Simulation summary

Ag₂GeSiTe₄ (Aem2) / HSEsol / computed bandgap 0.70 eV
Ta₅WNb₆ (Immm) / r²SCAN / computed bandgap 0.00 eV
CeCo3B2 (P6/mmm) / WC / computed bandgap 0.00 eV [measured: band gap = 0 eV (a metal, no gap)]
PuGe₂ (C2/c), +0.75% [001] uniaxial strain / HSE06 / computed bandgap 0.00 eV